formula  space group  functional  formation enthalpy [eV atom⁻¹]
W2V2CN3  Cmmm  optPBE-vdW  -0.41
Ca-Pt-Au-Al compound Ca2Pt3Au3Al4  Cmmm  PET-OMAD-S (machine-learned potential)  -0.77